Calculated properties

Calculations on Al₂S₄Ti (space group P31m, no. 157) with r2SCAN+rVV10 yield a total magnetic moment per atom of 0.0 μB per atom.

With r2SCAN+U, we obtain for LiNiO₂ (lithium nickel oxide) (space group C2/m, no. 12) (remark: the magnetic order is undecided) a total magnetic moment per atom of 0.2 μB per atom.

Calculations on CaZr(BO₃)₂ (calcium zirconium borate) (space group R-3, no. 148) with r²SCAN yield a total magnetic moment per atom of 0.0 μB per atom.

With r²SCAN, we obtain for Ga₂O₃Pd (space group P3, no. 143) (remark: the magnetic order is undecided) a total magnetic moment per atom of 0.1 μB per atom.

Calculations on CoNdSb₂ (space group P4/nmm, no. 129) with r²SCAN (remark: 4f moments left out) yield a total magnetic moment per atom of 0.0 μB per atom.

Calculations on PbSi₃Tl₅ (space group C2/c, no. 15) with r²SCAN yield a total magnetic moment per atom of 0.0 μB per atom.

Calculations on rutile germanium dioxide (space group P4₂/mnm, no. 136) with HSE06 yield a total magnetic moment per atom of 0.0 μB per atom.

Calculations on GeSSi (space group P6₃/mmc, no. 194) with r2SCAN+rVV10 yield a total magnetic moment per atom of 0.0 μB per atom.

Calculations on BaK₅Nb₆O₁₈ (space group P-3m1, no. 164) with r²SCAN yield a total magnetic moment per atom of 0.0 μB per atom.

With r²SCAN, we obtain for CoFeLu (space group Imma, no. 74) a total magnetic moment per atom of 1.1 μB per atom.

With r²SCAN, we obtain for Ir₂MnSn (space group P4/mmm, no. 123) a total magnetic moment per atom of 0.0 μB per atom.

Calculations on TaAs (tantalum arsenide) (space group I4₁md, no. 109) with r2SCAN+rVV10 yield a total magnetic moment per atom of 0.0 μB per atom.